Task: estimate the r2SCAN+rVV10 result for orthorhombic LiBaLuSe3 [Cmcm].
Answer: lattice thermal conductivity in r2SCAN with dispersion forces at 300 K in the worst direction 1.70 W/(m K), mean width of the phonons, as a share of their frequency, in r2SCAN with dispersion forces at 300 K 1.2 %, ratio of the lattice thermal conductivity in r2SCAN with dispersion forces at 300 K in the best direction to that in the worst 1.9, free path beyond which half of the heat is carried at 300 K by the Boltzmann equation in r2SCAN 21.7 nm, mean lattice thermal conductivity with one isotope of each element at 300 K by the Boltzmann equation in r2SCAN 2.44 W/(m K) and share of the heat-carrying phonons' scattering that is by four-phonon collisions at 300 K by the Boltzmann equation in r2SCAN 8 %